gaseous Ti(tBu)Cl3⁺, doublet, cation of: (tert-butyl)trichlorotitanium / ωB97X-D3(BJ) (remark: the ion is at best metastable) / Ti partial atomic charge (Hirshfeld) 0.46 e / Hirshfeld charge of the tBu ligand 0.64 e / least positive Hirshfeld partial charge among the chlorine atoms -0.04 e / most positive Hirshfeld charge on a single Cl atom -0.03 e / net Hirshfeld spin population at the Ti site 0.29 / Hirshfeld spin population on the tert-butyl ligand 0.68
amorphous phase of In-Ga-Zn-O with 1:3:6 cation stoichiometry, Ga atom (neighbours O at 1.84, 1.88 and 1.93 Å; H at 1.56 Å; nearest metal Zn at 3.02 Å; 1.56 Å from the defect) at an O vacancy holding one H (charge -1; as H on metal; the missing O was bonded to 2 Ga and 2 Zn; nearest metals Ga at 1.8 Å, Ga at 2.2 Å, Zn at 2.4 Å, Zn at 2.6 Å and Zn at 2.9 Å) / HSE06 on r²SCAN geometries (remark: such values missed their lab check; a learned potential made the glass; metals trap two of the electrons, and in HSE06 such forms are almost never as stable as charge +1; the sign means little, as η is near 1) / ⁷¹Ga C_Q -18.3 MHz / electric-field-gradient (EFG) asymmetry η 0.97
wurtzite Al0.67Sc0.33N co-doped with Si on 4.17% of cation sites and C on 4.17% of anion sites, zero external stress, random alloy modelled by one Al30Sc16Si2C2N46 SQS / r²SCAN+rVV10 / volume per cation 22.98 Å3 / c/a ratio 1.525 / average internal structural parameter u 0.3970
amorphous gallium zinc oxide with an atomic Ga:Zn ratio of 1:5, O atom (of a hydroxyl; neighbours Ga at 1.93 Å (which has 4 O), Zn at 2.12 Å (4 O), Zn at 2.37 Å (3 O); H at 0.979 Å; 0.98 Å from the defect) at interstitial H (charge -1; as a hydroxyl; nearest metals Zn at 2.3 Å, Zn at 2.4 Å, Ga at 2.5 Å, Zn at 2.5 Å and Zn at 2.6 Å) / r²SCAN ΔSCF (remark: a learned potential made the glass; it may ionize in a larger cell; metals trap two of the electrons, and in HSE06 such forms are almost never as stable as charge +1; includes a lasting rearrangement of the glass; without the cell's charged background, about 0.2 eV higher per unit of positive charge) / O 1s binding energy relative to the average for oxygen in the defect-free film 1.36 eV
interstitial H2 in an amorphous In–Ga–Zn oxide with atomic ratio In:Ga:Zn = 2:2:1, averaged over sites bordering voids / HSE06 + transition-state theory with r²SCAN prefactors (remark: a learned potential made the glass; not checked against measurements) / decimal logarithm of the per-second rate of the lowest-barrier step from H2 to a metal-bonded H plus a hydroxyl group at 100 °C, charge 0 3.6 / decimal logarithm of the per-second rate of the lowest-barrier step from H2 to a metal-bonded H plus a hydroxyl group at 250 °C, charge 0 6.0 / decimal logarithm of the per-second rate of the lowest-barrier step from H2 to a metal-bonded H plus a hydroxyl group at 400 °C, charge 0 7.4
Co_6 on clean TaC(100), most favorable stacked or standing-up configuration / r²SCAN+rVV10 / shortest Co-Co bond length in the cluster 2.29 Å / d_min to surface C 1.87 Å / cluster charge by Bader (QTAIM) partitioning 0.01 e / m_s of the cluster (Hirshfeld, net) 11.3 Bohr magnetons / adhesion energy from a single-point free-cluster reference at the supported geometry (positive if bound) 12.23 eV
amorphous In-Ga-Zn oxide (In:Ga:Zn = 3:1:1), O atom (bonded to 2 In and 2 Zn at 1.96 to 2.18 Å), defect-free, quenched sample 4 / LAK on r²SCAN geometries (remark: such values missed their lab check; a learned potential made the glass) / ¹⁷O quadrupole coupling C_Q (eQV_zz/h) 1.79 MHz
gaseous GeH3(NMe2), name: (dimethylamino)germane / ωB97M-V without VV10//ωB97X-D3(BJ) / magnitude of the dipole moment 0.49 D
aqueous conversion of [Ga(C2H7O7P2)(H2O)4]²⁺ (octahedral, singlet, ligand bound by 2 phosphoryl O, protonated at alcohol O and phosphoryl O ×3) to [Ga(C2H7O7P2)(H2O)5]²⁺ (octahedral, singlet, ligand bound by 1 phosphoryl O, protonated at alcohol O and phosphoryl O ×3), balanced by liquid water; ligand, in any protonation state: 1-hydroxyethane-1,1-diphosphonate / ωB97M-V/SMD//B3LYP-D4 with 12 explicit outer waters and a learned potential's vibrations (remark: not checked against measurements; unsure by about 10 kJ/mol) / standard-state Gibbs free energy change (25 °C) 21.0 kJ mol⁻¹
Al0.75Sc0.25N (wurtzite), La content 8.33% of cation sites, (0001) film, +2% biaxial strain, one Al32Sc12La4N48 SQS / r²SCAN+rVV10 / Q_Bader(Al), mean 2.48 e / Q_Bader(La), mean 1.81 e / Q_Bader(Sc), mean 1.89 e / Q_Bader(N), mean -2.28 e
Al adatom on Al-terminated D513 Ni2Al3(10-10), unreconstructed surface, lowest-energy termination / RPBE (remark: the same calculation in r2SCAN missed its lab check on pure metals' adatoms) / migration energy barrier in the [010] direction 0.62 eV / migration energy in the [010] direction referenced to the lowest metastable state on the path 0.50 eV / E_m (⊥ [010]) 0.64 eV
free pair of neutral lithium and scandium atoms, lowest electronic state found, head-on collision, vs. center-of-mass energy / scalar-relativistic CCSD(T) (remark: not checked against measurements) / minimum internuclear distance at a collision energy of 1 eV 1.929 Å / minimum internuclear distance at a collision energy of 3 eV 1.549 Å / minimum internuclear distance at a collision energy of 10 eV 1.189 Å / minimum internuclear distance at a collision energy of 30 eV 0.925 Å / minimum internuclear distance at a collision energy of 100 eV 0.635 Å / minimum internuclear distance at a collision energy of 300 eV 0.4194 Å